| Formula | Case | Method | Remark | EF − EV at the interface that the polarisation points towards [eV] |
|---|---|---|---|---|
| ferroelectric Pca2_1 HfO2(001) film sandwiched between N-terminated ZrN(111) electrodes under short-circuit conditions | thickness: 8 cation planes, electrodes: ZrN (B1) strained to the film, model: abrupt single-domain, P reference: cubic fluorite | HSE06 band edges on the r2SCAN+rVV10 line-up | this method missed its lab check; the electrode is strained by up to 6.9%; an electrode reconstructed | 1.79 |